First-principles data

We ran HISS on MgSr2Al7 (P-4m2) (on the lattice of MgLa2Al7) and found that its calculated band gap is 0.0 eV. When cubic AsAuBaCa (F-43m) is calculated with PET-OMAD-S (machine-learned potential), the bulk modulus is 46 GPa. When rhombohedral CaO4Zn3 (R3m) is calculated with r2SCAN meta-GGA, the density is 4.771 g/cm³, the mean distance to the nearest neighbour is 1.988 Å, the lattice constant a is 3.324 Å, the lattice constant c is 32.77 Å and the mean distance from the Ca site to its 4 nearest neighbours is 2.167 Å. We ran r2SCAN meta-GGA on hcp Al (P63/mmc) and found that its lattice constant a is 2.808 Å, its lattice constant c is 4.694 Å, its density is 2.795 g/cm³, its mean distance to the nearest neighbour is 2.808 Å and its mean distance from Al to its 12 nearest neighbours is 2.830 Å. When Al (Fm-3m) is measured, the density is 2.7 g/cm³ (cast). We ran PET-OMat-S (machine-learned potential) on trigonal Al3As2Sb (P31m) (remark: without LO-TO splitting) and found that its highest zone-center phonon is 348 cm⁻¹. When orthorhombic Ir5Pt (Cmmm) is calculated with HSE06 hybrid DFT, the formation energy is 0.0 eV per atom. When monoclinic Cs2I4InNa (P2/m) ((001) plane strained biaxially by +1%) is calculated with GGA-PBEsol, the calculated band gap is 2.5 eV. We ran N12 on Ga2InAsSb2 (Imm2) (+3% uniaxial strain along [001]) and found that its volume is 29 Å³ per atom. When tetragonal Al2S2Se (I4_1md) is calculated with r2SCAN meta-GGA, the lattice constant a is 6.863 Å, the lattice constant c is 10.43 Å, the density is 2.664 g/cm³, the mean distance to the nearest neighbour is 2.287 Å and the mean distance from Se to its 2 nearest neighbours is 2.337 Å. We ran BEEF-vdW on tetragonal FLiSSr (P4/nmm) and found that its bulk modulus is 48 GPa. We ran HSEsol on In3Ga3P5Bi (Cm) and found that its calculated band gap is 0.6 eV. When InAl3Sb4 (R3m) is calculated with HSE06 hybrid DFT, the calculated smallest direct gap is 1.439 eV.